First-principles data

cubic In1 Sc2 Zn1 (Fm-3m, no. 225)
functional: r²SCAN+SOC
formation energy: -0.48 eV/atom